According to PBEsol + defect scattering theory, silicon at a substitutional site in Ru (P6₃/mmc) has a Δρ_0,avg/c in the dilute limit of 7.59 μΩ cm per at.%.

At the r2SCAN level, an O atom (bonded to 1 In and 2 Ga at 1.82 to 2.22 Å) in a-InGaZnO₄ (cooling rate 3 K/ps) (defect-free, melt-quenched sample 8) (remark: such values missed their lab check; a learned potential made the glass) shows a NQCC C_Q for ¹⁷O of 4.98 MHz and an electric field gradient asymmetry parameter of 0.53.

According to r2SCAN on r2SCAN+rVV10 geometries, the reaction Ge-O + HF → Ge-F + H-O of one molecule with one Ge-O bond in non-crystalline GeO₂ (at one 1.76 Å bond picked as typical, with the attacked Ge bonded to O at 1.75, O at 1.76, O at 1.77 and O at 1.77 Å, and the leaving O to 2 Ge at an angle of 126° to the bond) (remark: not checked against measurements; a learned potential made the glass) has an encounter complex energy relative to the infinitely separated molecule and glass of -0.46 eV.

At the RPBE ΔSCF on r2SCAN+rVV10 geometries level, a surface Ni atom (bonded to 4 Si, and to Cl of the adsorbate; 0.2 Å above the adsorbate-free surface's top heavy atom) beside intact adsorbed TiCl4 on bare, unpassivated NiSi(010) (space group No. 62, Pnma setting, b shortest) (adsorbate coverage of 0.89 per nm²) (remark: its lab check passed, but had no case like this; the thin slab distorts; the surface is metastable, as it has a lower form; may be in another magnetic state; its calibration, in a metal, may not carry over; at best metastable, as a reacted form is lower) shows a Ni 2p3/2 core-electron binding energy (CEBE) from E_F on a scale anchored to one measured line of 852.95 eV.

According to r2SCAN-D4/SMD//B3LYP-D4, the H₂O + Ge(OH)₃(OGeH₃) reaction yielding GeH₃(OH) + Ge(OH)₄ in water (1 M undissociated species in pure water, implicit solvent only) (remark: checked against only a few measurements) has a G(products) − G(reactants) at 25 °C of -2.5 kJ mol⁻¹.

At the RPBE on rescaled r2SCAN geometries level, a free-standing (110) slab, 1.12 nm thick, of W (Im-3m) (5-layer slab at 300 K, current in the [001] direction) (remark: not checked against measurements) shows a conductance per unit width in the ballistic limit (Fermi energy shifted by -0.2 eV) of 15.6 G₀/nm, a conductance per unit width in the ballistic limit (Fermi energy shifted by -0.1 eV) of 15.7 G₀/nm, a conductance per unit width in the ballistic limit (Fermi energy shifted by +0.1 eV) of 19.1 G₀/nm and a conductance per unit width in the ballistic limit (Fermi energy shifted by +0.2 eV) of 20.2 G₀/nm.

According to PBE0-D3(BJ)//ωB97X-D3(BJ), gaseous Pt(CO)2(NH3) (name: amminedicarbonylplatinum) (remark: not checked against measurements) has a vertical ionisation energy (VIE) of 8.32 eV, an adiabatic IP of 7.43 eV, an adiabatic electron affinity (AEA) with the anion as a loose complex of fragments of 0.80 eV and a vertical detachment energy of the anion (weakly bound fragments) of 1.35 eV.

According to harmonic transition-state theory on rev-vdW-DF2, the dissociation of Al(CH₃CH(CH₂)CH₃)2Br* into Al(CH₃CH(CH₂)CH₃)2* and Br* on Al/Sc-terminated Al₃Sc(111) (remark: this method missed its lab check on barriers; no saddle, as the path falls straight to the products) has a lg(k_fwd/s⁻¹) at 200 °C of 12.7, a lg(k_fwd/s⁻¹) at 300 °C of 12.7, a lg(k_fwd/s⁻¹) at 400 °C of 12.7, a log10 of the reverse rate coefficient in s⁻¹ per surface site at 300 °C, for unit coverages of the reacting species of 10.8 and a reactive sticking coefficient at 300 °C (log10) of 0.0.

At the RPBE on rescaled rev-vdW-DF2 geometries level, one Pt atom filling a monovacancy 1.9 Å beneath the Pd(100) surface (remark: the same calculation in rev-vdW-DF2 missed its lab check on pure metals) shows a ΔE_sub (Pt from Pt(s), Pd to Pd(s)) of -0.07 eV and a ΔE_seg (this site minus the equivalent site at 3.9 Å depth) of 0.02 eV.

At the r2SCAN level, a titanium vacancy defect paired with hydrogen at an interstitial site in rutile TiO₂ (P4₂/mnm) (charge state -3) shows a QTAIM charge of a single Ti atom 3.7 Å away from the defect centre of 2.30 e and a QTAIM charge of a single Ti atom 4.0 Å away from the defect centre of 2.30 e.

According to one-shot HSE06 on r2SCAN+rVV10 orbitals and geometries, a free-standing (100) film of 12 cation layers cut from antipolar orthorhombic (Pbca) HfO2 (indexed on a 10.0 × 5.2 × 5.0 Å cell, bare) (remark: not checked against measurements) has a surface energy γ (mean of both faces) of 1.96 J/m^2, a relative energy ΔE referenced to monoclinic P21/c bulk of 324.5 meV per cation and a relative energy of the parent bulk polymorph, referenced to bulk monoclinic P21/c of 56.9 meV per cation.

According to r2SCAN+rVV10 on rev-vdW-DF2 geometries, an ordered monolayer of the phosphonic acid C8H19O3P (R-PO(OH)2 → RPO3H* + ½ H2, R = octyl) on bare Mo(110) surface (grafting density 4.09 molecules/nm², 2 per simulation cell) (remark: this kind of calculation missed its lab check; such changes were mostly too negative) has a Φ_coated − Φ_uncoated of -2.50 eV.

At the r2SCAN+rVV10 level, one H2 molecule in hydrogenated amorphous silicon carbonitride (a-SiCN:H, 21 at.% H, Si₄₆N₃₂C₂₆H₂₈ cell) (site of lowest insertion energy in one supercell, nearest atom of the unperturbed glass 2.6 Å from its center, tightest contact H–H 2.51 Å) (remark: not checked against measurements; the glass is a bond-switching model; for the intact gas, which may also react with the glass) shows a solution energy (relative to the free gas, negative if bound) of -0.16 eV and a ZPE term in the dissolution energy of 0.07 eV.

At the rev-vdW-DF2 level, atomic hydrogen occupying a subsurface interstice of cobalt/silicon-terminated CoSi(100) (H coverage 10.3 atoms/nm² (8 per cell), most weakly bound atom at its most stable site 2.15–4.3 Å below the surface, the rest staying adsorbed) (remark: this method missed its lab check on pure metals; metastable, as a structure with two adatoms bonded lies lower; reference state: metastable, as a structure with two adatoms bonded lies lower) shows a relative energy (on-surface hydrogen taken as zero) of 1.08 eV.

According to ωB97M-V/SMD//B3LYP-D4, the second transition state in the aqueous oxidation of the Si-Si bond of Si(OH)3-SiH3 (a cluster model of silicon) by H2O2 with NH3 (3 further explicit waters, etchant at 1 mol/L, its parts already together, multistep oxidation; at this point: Si-O forms, Si-Si breaks, O-O breaks and H transfer) has a Wiberg index of the scissile Si–Si bond to the leaving group of 0.66, a partial charge on the central Si from IAO population analysis of 1.60 e and an IAO charge q(Si) of the leaving atom of 0.29 e.

At the B3LYP-D4/C-PCM level, the first transition state in the aqueous cleavage of the Si-O bond of SiF3-OSi(OH)3 (a cluster model of SiO2) by acid hydrolysis with H3O⁺ (3 further explicit waters, etchant at 1 mol/L, associative path; at this point: Si-O forms) shows an internuclear distance of the scissile Si–O bond to the leaving group of 1.603 Å, an absolute value of the imaginary frequency of 141 1/cm, a length of the forming Si–O bond of 2.267 Å and an attack angle relative to the bond to the leaving group of 82 deg.

At the CCSD(T) with measured sublimation enthalpies level, the reaction Rh(Me-amd)(CO)2(g) + 5/4 O2(g) → Rh(s) + 2 HCN(g) + 3 CO(g) + CH4(g) + 3/2 H2O(g) (Me-amd: N,N'-dimethylacetamidinate) shows a Δ_rH(298 K) of -3.06 eV.

At the ωB97M-V//ωB97X-D3(BJ) level, the gas-phase reaction HfCp2Cl2 + Si(OH)3(Si(OH)3) → Hf(Si(OH)3)Cp2Cl + SiCl(OH)3 (second reactant: a molecular model of an oxygen vacancy, which is an Si-Si bond; surface modeled: silica) (remark: not checked against measurements; another of the model's groups binds in the highest saddle, which may lie too low) shows an enthalpy of activation at 298 K (singlet pathway, from separated reactants) of 97.2 kJ mol⁻¹.

At the r2SCAN+rVV10 level, the band of the antisymmetric Si-H stretch of SiH3 bonded to Si (one mode per cell) at the reacting site after the step SiH3Cl(g) → SiH3* + Cl* (at two bonded surface atoms (bare Si and bare Si)) on otherwise H-covered Si(110) (1.3 nm² cell) (remark: the product may have lower forms) shows a harmonic vibrational wavenumber ν̃ of 2213 1/cm, a ν_anh (Morse estimate) of 2136 1/cm and a ν̃_harm with H replaced by ²H of 1598 1/cm.

At the r2SCAN level, Pt on Al's site in wurtzite AlN (P63mc) (in its lowest form at each charge) (remark: not checked against measurements) shows a trap level E_t − E_v (1+/0) of 1.18 eV, a pressure coefficient of the (+1/0) charge transition level with respect to the valence band edge of 11 meV/GPa and a pressure coefficient of the (+1/0) transition level relative to the conduction band, as depth below the CBM of 31 meV/GPa.

According to ωB97X-D3(BJ), gaseous PH2(NHtBu) (name: (tert-butylamino)phosphine) has a P–H distance (center to ligand) of 1.428 Å, a P–N distance of 1.692 Å, a θ_H-P-H of 93 deg, a θ_min(H–P–N) of 101 deg and a θ_max(H–P–N) of 104 deg.

At the a mean-field microkinetic model on RPBE//rev-vdW-DF2 (worse than guessing on published processes) level, thermal ALD of CoAl on Al/Co-terminated CoAl(110) using Co(CH₂CHCH₂)(CO)₃ and then Al(C₂H₅)₃ (doses: 10 Pa for 2 s then 100 Pa for 10 s, with 5 s purges) (remark: this model missed its lab check; growth from the precursor alone may be false; the model has no sink for the precursor's carbon, so any that stays limits growth; no growth of CoAl, with solid C favoured; that may be false, as this functional puts deposition too far uphill) shows a net Al deposition per ALD cycle at 100 °C of 0.00 atoms/nm², a net Co deposition per ALD cycle at 100 °C of 0.00 atoms/nm², a net Al deposition per ALD cycle at 200 °C of 0.00 atoms/nm² and a net Co deposition per ALD cycle at 200 °C of 0.00 atoms/nm².

According to LAK on r2SCAN geometries, heavily Te-doped GaN (P6₃mc) at a doping level of 6.1×10²⁰ cm⁻³ (1.39% of N replaced) (periodically doped with neutral impurities, r2SCAN cell parameters from before doping, excluding SOC) (remark: not checked against measurements) has an E_F − E_C (undoped host with the same number of electrons in jellium) of 0.931 eV.

According to r2SCAN+rVV10, antipolar orthorhombic (Pbca) Hf0.5Zr0.5O2 (clamped to the polar phase's (111) plane at -2% biaxial strain, in its own lowest orientation, one quasi-random Hf16Zr16O64 cell) (remark: not checked against measurements) has a short lattice constant of the pseudocubic cell of 4.983 Å, an intermediate pseudocubic lattice constant of 5.030 Å and a max(a_pc, b_pc, c_pc) of 5.201 Å.

According to PBEsol ΔSCF on r2SCAN+rVV10 geometries, a surface Al atom (bonded to 6 Ni and 4 Al, and to F of the adsorbate; 0.1 Å above the adsorbate-free surface's top heavy atom; Al-Ni 2.46 to 2.62 Å, Al-Al 2.88 to 3.01 Å, Al-adsorbate F 1.70 Å; one of 2 alike) beside reacted SF6 (split into F3S (on Ni) and 3 × F (on Al)) on clean NiAl(110) surface (adsorbate coverage of 1.08 per nm²) (remark: its lab check passed, but had no case like this; its calibration, in a metal, may not carry over; other products may be lower) has an Al 2p3/2 core-electron binding energy (CEBE) from E_F on a scale anchored to one measured line of 72.76 eV.

At the RPBE//rev-vdW-DF2 level, SiBr₂Cl adsorbed on C49 TiSi₂(021) with Si termination (a < c < b setting) (remark: the same calculation in rev-vdW-DF2 missed its lab check; some starts fell apart, so it may be short-lived) shows a formation energy with HCl(g), SiH₄(g), HBr(g) and H₂(g) as reference species of -2.09 eV.

According to PBEsol on r2SCAN geometries, hafnium diffusion by exchange with a vacancy in TiAl₃ (I4/mmm) (Al sublattice, paired with V_Al, rich limits at the elemental references or the onset of spontaneous vacancy formation, other compounds not considered) (remark: the same calculation in r2SCAN missed its lab check; an upper bound; diffusion in real samples may be far faster) has an activation energy of diffusion with equilibrium vacancies, Ti-rich of 2.98 eV and an activation energy of diffusion with equilibrium vacancies, Al-rich of 3.52 eV.

At the PBEsol (partly with r2SCAN force constants) + T-matrix and Boltzmann transport level, Ag on Ga's site in zinc-blende GaAs (F-43m) (charge -2, no free-carrier scattering, 1e20 defects/cm³) (remark: the same calculation in r2SCAN missed its lab check on dopants that give free carriers; the defect's scattering is probably a little low) shows a lattice thermal conductivity reduction at 300 K of 41 % and a defect-induced thermal resistivity at 300 K of 19 m K/kW.

At the r2SCAN+rVV10//rev-vdW-DF2 level, SiH₃F on Ni-terminated delta-Ni₂Si(100) (axes b < a < c) (remark: the same calculation in rev-vdW-DF2 missed its lab check on binding energies) shows a Gibbs adsorption energy within the harmonic approximation at 200 °C and 10 Pa of -0.94 eV, a Gibbs adsorption energy within the harmonic approximation at 300 °C and 10 Pa of -0.70 eV and a Gibbs adsorption energy within the harmonic approximation at 400 °C and 10 Pa of -0.45 eV.

According to RPBE//rev-vdW-DF2, the decomposition of surface-bound Al(C₂H₅)₃F to surface-bound Al(C₂H₅)₂F and C₂H₅ on aluminum-terminated RuAl(100) (remark: this method puts whole depositions too far uphill) has a reaction energy relative to isolated adsorbed species, without coadsorbate interactions of -0.31 eV.

According to B2GP-PLYP-D3(BJ)//ωB97X-D3(BJ), the gas-phase dissociative electron attachment e⁻ + InMe(Me-amd) → InMe⁻ + Me-amd (Me-amd: N,N'-dimethylacetamidinato) (remark: not checked against measurements) has a thermochemical threshold at 0 K of 1.94 eV.

At the r2SCAN level, a Ga atom (bonded to 5 O; to 4 O without the defect; 3.31 Å from the defect) at an O vacancy (charge +2; the missing O was bonded to 1 In, 1 Ga and 1 Zn; nearest metals Zn at 2.4 Å, In at 2.5 Å, Ga at 2.8 Å, Zn at 3.1 Å and Zn at 3.3 Å) in amorphous In-Ga-Zn oxide (In:Ga:Zn = 1:3:2) (remark: such values missed their lab check; a learned potential made the glass) shows a gallium-71 quadrupolar coupling C_Q of 18.6 MHz and an electric field gradient asymmetry parameter of 0.51.